First-principles data

compound & space group & method & remark & result \\
\hline
ScAg2Al & Fm-3m & r²SCAN & - & crystallographic density D$_x$ 6.77 g/cm3; cohesive energy 3.67 eV atom⁻¹; electronic DOS g(E$_F$) 0.37 per eV per atom \\
KO$_3$ & I4/mcm & r²SCAN & - & magnetic moment per atom 0.0 μB/atom \\
LiCoNbO4 & P212121 & r²SCAN+U & - & calculated minimum direct energy gap 3.12 eV \\
NdSSe & Immm & HSE & 4f levels left out & calculated minimum direct energy gap 1.91 eV \\